Simulation summary

r2SCAN predicts that an O atom (bonded to 1 Ga and 2 Zn; 2.90 Å from the defect) at an O vacancy holding two H (charge +2; as one H on metal and a hydroxyl; the missing O was bonded to 2 Ga and 1 Zn; nearest metals Ga at 1.7 Å, Ga at 1.9 Å, In at 4.0 Å, Ga at 4.0 Å and Zn at 4.2 Å) in amorphous InGaZnO4 of low density (5.24 g/cm³) (remark: such values missed their lab check; a learned potential made the glass) has a ¹⁷O QCC (C_Q) of -4.97 MHz and an EFG asymmetry parameter η of 0.76.